First-principles data

crystal, symmetry, case, functional, remark, result
MoO2Cl2 adsorbed on the Si-terminated Mo3Si(110) surface pre-covered by 16.3 O nm⁻², -, surface cell area 1.35 nm², r2SCAN+rVV10//rev-vdW-DF2, "the same calculation in rev-vdW-DF2 missed its lab check on clean surfaces; the surface itself rearranges; the layer rearranges into a higher form than its reference, and a lower one may exist; an adsorbed state may be short-lived; it may split as it lands; the layer has a lower arrangement that the search missed; the search may have missed a lower arrangement of the layer; may include a further rebuilding of the surface", adsorption energy (negative values indicate binding) -3.55 eV
amorphous InGaZnO_x (In/Ga/Zn molar ratio 2/1/2), -, "O atom (bonded to 2 In and 1 Zn; 3.43 Å from the defect) at an O vacancy with one H 3.5 Å away (charge -1; as H on metal; the missing O was bonded to 2 In and 1 Zn; the metals nearest to the vacant site are In at 1.6 Å, Zn at 1.7 Å, Zn at 1.8 Å, In at 3.6 Å and Zn at 4.0 Å)", HSE06 on r2SCAN geometries, "such values missed their lab check; a learned potential made the glass; metals trap two of the electrons, and in HSE06 such forms are almost never as stable as charge +1; the sign means little, as η is near 1", ¹⁷O quadrupolar coupling constant C_Q -5.50 MHz
Mn substituting for Sc at the coincidence interface of Al3Sc(111) with Si-terminated 3C-SiC(111), -, "one solute atom per 1.16 nm², matched at 4:13 surface cells, rotated by 13.9°, SiC strained by 4.1% and 4.1%", r2SCAN, "this method missed its lab check; an idealized interface, with no sites tried inside the SiC; the conductor would break within itself first; includes a transfer of charge that parted faces wouldn't have", "Rice-Wang embrittlement energy per solute atom, signed negative for embrittlers and positive for cohesion enhancers, solute ending up on the SiC fracture surface 2.16 eV; change in ideal work of separation per unit area on solute segregation, solute remaining on the SiC surface 0.30 J/m^2"
"initially bare Al(100), after adsorbing 6.3 N per nm²", -, "reaction N(g) → N(surface), 1.27 nm² cell", r2SCAN+rVV10, "this method missed its lab check; a rebuilt layer, which a real surface needn't reach", "coverage-averaged reaction energy, 0 → this coverage -6.76 eV"
aluminum nitride, -, "O_{N}–Ge_{Al} center, charge -1, spin 1/2, about C1 symmetry, nucleus: Ge with 2 N at 1.98 to 2.02 Å, part of the defect and with the most spin", PBEsol on HSE06 geometries, this charge is never the stable one, ⁷³Ge quadrupolar coupling constant -40.6 MHz; Voronoi spin population of the atom 0.314 electrons
"chlorinated rutile TiO2(110), with 2.6 terminal Cl and 2.6 bridging Cl per nm²", -, "O atom (bonded to Ru, and to Ti of the surface; one of 2 alike) of intact adsorbed RuO4, adsorption density 0.87 nm⁻²", r2SCAN on r2SCAN+rVV10 geometries, "less sure, as electrons probably drifted into a level that the hole pulls down", atoms-in-molecules (AIM) charge on O with the core vacancy present and its charge counted -0.51 e; core-hole-induced increase in the adsorbate's Bader electron count (overestimates CT) 0.57
tetragonal SrTiO3, I4/mcm, "Ir on Ti's site, charge 0, spin 1/2, about C1 symmetry, nucleus: O with 2 Ti at 1.88 to 2.03 Å and 2 Sr at 2.67 to 2.69 Å, 4.44 Å from the atom with the most spin", PBEsol on HSE06 geometries, some of the distortion may be the host's own, isotropic ¹⁷O hyperfine constant A_iso -0.70 MHz; A_dip(¹⁷O) (A∥ = A_iso + 2A_dip) -2.03 MHz; CQ(¹⁷O) -0.42 MHz; Voronoi spin population of the atom 0.013 electrons
bulk InF3, R-3c, etch reaction InF3(s) + N2H4(g) → InF3(N2H4)(g), HSE06-D3(BJ)//r2SCAN+rVV10, only r2SCAN+rVV10 has a lab check's verdict, ΔE_rxn per atom removed (overall reaction) 1.79 eV
ZnTe, F-43m, "Sb on Zn's site, in its lowest form at each charge", DD-r2SCAN, not checked against measurements, "algebraically smallest eigenvalue of Pij, the elastic dipole tensor, in the 0 charge state (positive if the crystal expands) 5.2 eV; median of the three elastic dipole tensor eigenvalues for the defect with charge 0 (positive when the crystal tends to expand) 8.8 eV; elastic dipole tensor, max. principal value (q = 0, > 0 for expansion) 8.8 eV"
Pt(CH2CHCH2)(ad) + O(ad) → Pt(ad) + CH2CH(CH2)O(ad) on Pt(111), -, -, rev-vdW-DF2, "this method missed its lab check; the saddle has no imaginary mode on a rigid slab; the saddle is only one stage's, and another may be higher; the barrier may be too low, as DFT didn't follow the whole path; DFT didn't follow the whole path", activation energy Ea (reference: reactants adsorbed separately) 2.17 eV
adsorbate-free W (110) facet, -, "Ta atom (in C8H24N4Ta; bonded to 4 N, and to W of the surface) of the adsorbed product of the step Ta(NMe2)5 → Ta(NMe2)4* + NMe2*, adsorption density 0.88 nm⁻²", r2SCAN ΔSCF on r2SCAN+rVV10 geometries, not checked against measurements; the product may have lower forms; less sure for a transition metal in a compound, "core-level Ta 4f7/2 binding-energy shift (relative to Ta bonded to 5 N in gaseous Ta(NMe2)5, after adding the adsorbate-free surface's work function) -0.56 eV; initial-state part of the Ta 4f7/2 shift (relative to Ta bonded to 5 N in gaseous Ta(NMe2)5, after adding the adsorbate-free surface's work function) 1.93 eV; final-state (screening) part of the Ta 4f7/2 shift (relative to Ta bonded to 5 N in gaseous Ta(NMe2)5, after adding the adsorbate-free surface's work function) -2.49 eV"
bare (10-10) facet of hexagonal wurtzite ZnO, -, "O atom (in C5H7O2; bonded to C, and to Zn of the surface; one of 2 alike) of reacted acetylacetone (enol) (split into C5H7O2 (on Zn) and H (on O)), adsorption density 0.75 nm⁻²", r2SCAN on r2SCAN+rVV10 geometries, other products may be lower, net Bader charge of the oxygen atom in the ground state -1.23 e; atoms-in-molecules (AIM) charge on O with the core vacancy present and its charge counted -0.75 e; core-hole-induced increase in the adsorbate's Bader electron count (overestimates CT) 0.20
Ru, P63/mmc, "free-standing 1.17 nm thick (10-10) film, 10 atomic layers, both faces Ru-terminated and cut 0.78 Å above the next layer, with 8.7 F atoms/nm² adsorbed in an ordered layer on the top face", r2SCAN, "this method missed its lab check on elements' work functions; magnetic here, unlike the bulk, perhaps spuriously", WF (avg. of top and bottom faces) 5.65 eV
B–N bond cleavage in B(NH2)(OH)–NHB(NH2)2 (cluster model of BN) by aqueous H3PO4, -, "1 M etchant, 3 more waters treated explicitly, associative channel", r2SCAN-D4/SMD//B3LYP-D4, this method missed its lab check, "relative Gibbs energy of the pre-reactive complex (25 °C, separated reactants as zero) -7.2 kJ/mol; ΔG at 25 °C from the separated reactants to the first transition state (B–O bond formation with hydrogen transfer) 14.2 kJ/mol; relative Gibbs energy of intermediate 1 (adduct, 25 °C, separated reactants = 0) -31.4 kJ/mol; relative Gibbs energy of TS2 (2 H transfers, 25 °C, separated reactants = 0) -18.7 kJ/mol; ΔG of the second intermediate vs. separated reactants (adduct, 25 °C) -46.0 kJ/mol; TS3 free energy vs. free reactants (B-N bond rupture, 25 °C) -4.2 kJ/mol"
corundum (aluminium oxide), -, "Mo_{i} center, charge +2, spin 1, about S6 symmetry, nucleus: O with 4 Al at 1.87 to 1.97 Å, 4.25 Å from the atom with the most spin, mean of 6 alike", r2SCAN on HSE06 geometries, in a test radical the isotropic part was over 25% off the all-electron value, isotropic ¹⁷O hyperfine constant A_iso -0.57 MHz; A_dip(¹⁷O) (A∥ = A_iso + 2A_dip) -0.24 MHz
aqueous oxidation of the Si-Sb bond of Si(OH)3-SbH2 (a cluster model of antimony-doped silicon) by HO2⁻, -, "3 additional explicit water molecules, 1 M etchant, stepwise oxidation", B3LYP-D4/C-PCM, this method missed its lab check, Gibbs free energy increase at 25 °C between the two points that define the ωB97M-V barrier 50.9 kJ/mol
"HO2⁻ cleavage of the Si–N bond in Si(OH)F2–NHSiH3 (Si3N4 cluster model) in aqueous solution, without O–O bond scission", -, "1 M etchant, 3 more waters treated explicitly, associative channel", B3LYP-D4/C-PCM, "this method missed its lab check; a deeper minimum may come first, from which it would be higher; ωB97M-V's Si-N barriers are far below those from measured etch rates", Gibbs free energy increase at 25 °C between the two points that define the ωB97M-V barrier 37.7 kJ/mol
nickel, Fm-3m, "B_{i} center, ferromagnetic host, exposed to B2H6 and H2 at 1 bar each, provided no compound precipitates", r2SCAN on rescaled RPBE geometries, "the same calculation in RPBE missed its lab check on heats of solution; this functional tends to overestimate metals' moments; beyond the dilute limit, so only a formal value", log10 of the boron solubility (atoms per host atom) at 100 °C -1.5; log10 of the boron solubility (atoms per host atom) at 400 °C 1.4; log10 of the boron solubility (atoms per host atom) at 800 °C 2.9
dissociation of NH* into H* and N* on the Al-terminated ZrAl3(110) surface of the D0₂₃ phase, -, -, rev-vdW-DF2, not checked against measurements, "reaction energy E_rxn, non-interacting separate adsorbates 0.23 eV"
C, Fd-3m, "Mg on C's site next to Si on C's site, charge 0, atom: Mg with 9 C at 1.82 to 2.11 Å and 1 Si at 2.20 Å, part of the defect", PBEsol ΔSCF on r2SCAN geometries, "such values missed their lab check, which had only other elements; one k-point can split like atoms by about 0.3 eV; the frozen core may make Mg's shifts 10 to 20% too large", Mg 2p binding energy minus that of magnesium substituting for carbon in charge state -2 4.62 eV
amorphous GaZnO_x (Ga/Zn = 1/2), -, "Zn atom (bonded to 4 O; 2.42 Å from the defect) at interstitial H (charge +1; as a hydroxyl; nearest metals Ga at 2.4 Å, Zn at 2.4 Å, Zn at 2.5 Å, Zn at 2.9 Å and Zn at 3.0 Å)", LAK on r2SCAN geometries, such values missed their lab check; a learned potential made the glass; includes a lasting rearrangement of the glass, C_Q(⁶⁷Zn) -13.0 MHz
4H-silicon carbide, P6_3mc, "V_{Si}–S_{C} center, ground-state configuration in each charge state", HSE06, the spin is unsure; its two charges lie on unlike sites or axes; not checked against measurements, "(0/1-) charge transition level above the VBM 1.85 eV; ∂(ε(0/-1) − E_VBM)/∂P 2 meV/GPa; pressure dependence of the (0/-1) level depth below EC, d(EC − ET)/dP 0 meV/GPa"
Mn at the Σ9 symmetric tilt GB in fcc Ir with boundary plane (114) and tilt axis [1-10], -, "on Ir sites, solute coverage 0.8 atoms/nm²", LDA, a lower structure may exist, Mn impurity moment 3.18 μB
bare In0.5Ga0.5As(110), -, "O atom (bonded to C, and to Ga of the surface; accepting an H bond from O) of intact adsorbed acetylacetone (enol), coverage 0.69 per nm²", r2SCAN ΔSCF on r2SCAN+rVV10 geometries, "its lab check passed, but had no case like this; the alloy is an ordered stand-in; less sure, as electrons probably drifted into a level that the hole pulls down", "O 1s binding energy (referenced to the vacuum level of the adsorbate-free surface, calibrated to one measured line) 537.39 eV"
titanium monosilicide, Pnma, Ta_{i} center, RPBE on r2SCAN geometries, not checked against measurements; it pushes an atom of Ti off its site, E_sol(Ta) vs. bulk Ta 5.24 eV
gas-phase dissociative ionization e⁻ + CoH(cod) → CoH⁺ + cod + 2 e⁻, -, "cod: 1,5-cyclooctadiene", ωB97M-V//ωB97X-D3(BJ), not checked against measurements; a ground state's spin is unsure, thermodynamic threshold (T = 0 K) 9.55 eV
cubic yttrium(III) oxide, -, "Zr_{Y}–Al_{Y} center, ground-state configuration in each charge state", DD-r2SCAN, the supercell may bias an open shell's anisotropy; not checked against measurements, "biaxial strain coefficient of the defect formation energy ((001) plane, tensile positive), lowest value over all orientations, charge state +2, Fermi energy at the valence-band edge 154 meV/%; largest (most positive) strain derivative of the formation energy among defect orientations, (001) biaxial tension, charge state +2, Fermi level at the valence band maximum 200 meV/%; minimum ∂E_form/∂ε over orientations, uniaxial tension along [110] with lateral relaxation, charge state +2, Fermi level at Ev 47 meV/%; formation energy change per unit tensile strain under [110] uniaxial stress, highest value over orientations, q = +2, EF at the valence band maximum 92 meV/%"
protolytic elimination of H2 from SiH2I2 + CH3CH(CH3)OH to form SiHI2OCH(CH3)2 in the gas phase, -, -, ωB97X-D3(BJ), -, "entropy of activation at 298 K with respect to the free reactants (singlet channel, 1 bar standard state) -182.4 J/(mol K); ZPE contribution to ΔH‡ relative to the separated reactants on the singlet surface -6.1 kJ/mol"
one Zn atom on substrate-free monolayer 1H-WSe2 with an isolated O_Se point defect in the top Se sublayer, -, "binding site reached from above, in-plane periodic sheet, 81 atoms per cell excluding the adatom", HSE06+rVV10 on r2SCAN+rVV10 geometries, -, E_HOMO − E_vac (atom side) -5.58 eV; energy of the lowest unoccupied state referenced to the atom-side vacuum level -3.63 eV
hydrogenated amorphous silicon (a-Si:H) containing 10% hydrogen (H12Si108 supercell), -, "reaction Si-Si + CH3OH → Si-OCH3 + H-Si of one molecule with one Si-Si bond, mean value for 3 representative bonds", r2SCAN+rVV10, this method missed its lab check on reaction energies; a learned potential made the glass; some cells of the glass have a lower form; many such bonds gave no path; at some sites the attacked bond doesn't fully break; at some sites the search may have missed a lower form, "energy of reaction from the separated gas molecule and glass, negative when energetically favored 1.59 eV"
breakdown of AlH(CH3)Cl already adsorbed on Al/Ru-terminated RuAl(110) into AlHCl* and CH3*, -, -, RPBE//rev-vdW-DF2, this method puts whole depositions too far uphill, "reaction energy E_rxn, non-interacting separate adsorbates -0.02 eV"
β-Si3N4(0001) with NH2 and NH coverages of 6.0 and 6.0 nm⁻², -, "etch step (*N)2(*NH)TiF + HF(g) + H2O(g) → (*N)2TiF2···*NH2 + H2O(g) (HF adding across the Ti-N back bond (to *NH), with H2O as the proton's relay; Ti in place of the reacting Si atom), 1.50 nm² surface cell", HSE06-D3(BJ)//r2SCAN+rVV10, not checked against measurements, total binding energy of the two coadsorbed reactants relative to the free molecules and surface (negative if bound) -1.39 eV